Calculations on an In atom (bonded to 4 O and 1 H; to 5 O without the defect; 1.96 Å from the defect) at an O vacancy holding two H (charge +2; as one H on metal and a hydroxyl; the missing O was bonded to 1 In, 1 Ga and 1 Zn; nearest metals In at 2.0 Å, Ga at 2.0 Å, Zn at 2.5 Å, Zn at 2.9 Å and Ga at 2.9 Å) in melt-quenched amorphous InGaZnO₄ (quench rate 3 K/ps) with LAK on r2SCAN geometries (remark: such values missed their lab check, which had only other elements; a learned potential made the glass) yield a QCC C_Q for In-115 of -212 MHz.